Computed values

When the (110) surface of Al2CO (Pna21) is calculated with r2SCAN, the ionization energy is 3.70 eV.
We ran r2SCAN+rVV10 on an Ag₂HgSnTe₂Se₂(100) slab (C2, no. 5) and found that its ionization energy is 5.12 eV.
When the (110) surface of SrLa2Cu2O7 (I4mm) is calculated with r2SCAN, the ionization energy is 5.46 eV.
We ran r2SCAN on a MgCdZn₃O₅(100) slab (Pna2₁, no. 33) and found that its ionization energy is 5.71 eV.
When a Fe₂O(NO₃)₄(010) slab (Fdd2, no. 43) is calculated with r2SCAN+U+rVV10, the ionization energy is 8.08 eV.
When a La₂Bi₄O₈Te(001) slab (P4/mmm, no. 123) is calculated with r2SCAN+rVV10, the ionization energy is 5.14 eV.
When a Pb₂InTe₂Br(001) slab (Immm, no. 71) is calculated with r2SCAN+rVV10, the ionization energy is 4.51 eV.
When a beta′-As₂Te₃(001) slab is calculated with r2SCAN+rVV10, the ionization energy is 4.97 eV.
We ran r2SCAN on a La₃TaSeS₆(101̄0) slab (P6₃, no. 173) and found that its ionization energy is 5.74 eV.
We ran r2SCAN on the (110) surface of Ti2VO5 (Cmcm) and found that its ionization energy is 3.74 eV.
We ran r2SCAN+U on a NaNiVO₄(0001) slab (R3̄, no. 148) and found that its ionization energy is 5.79 eV.
When the (100) surface of RhTaO4 (I41md) is calculated with r2SCAN+rVV10, the ionization energy is 6.36 eV.